Computed values

compound; case; functional; remark; reaction energy (from the separated reactants to the adsorbed products) [eV]
a-SiO2 with a surface OH coverage of 4.1 per nm²; "reaction O-H* + Ru(tmm)(CO)3 → O-Ru(CO)3(tmm·H)* (Ru(tmm)(CO)3 = tricarbonyl(trimethylenemethane)ruthenium) at a full inhibitor layer of tris(dimethylamino)(methyl)silane (bound by SiMe(NMe2)3 + H* → SiC5H15N2* + C2H7N; 1.4 per nm²), 1.45 nm² of surface per supercell"; optB88-vdW//r2SCAN+rVV10; "not checked against measurements; one patch of a glass that a learned potential made; the slab has a lower form"; -0.46